First-principles data

Formula & Case & Method & Φ at 6.7 adsorbates per nm² [eV] & Bader net charge per adsorbed species (mean) at 6.7/nm² [e] & Φ at 8.4 adsorbates per nm² [eV] & Bader net charge per adsorbed species (mean) at 8.4/nm² [e] & Φ at 10.1 adsorbates per nm² [eV] & Bader net charge per adsorbed species (mean) at 10.1/nm² [e] \\
\hline
NH* on Ir(100) & supercell area of 1.19 nm² & rev-vdW-DF2 & 3.34 & -0.60 & 4.59 & -0.52 & 4.25 & -0.53 \\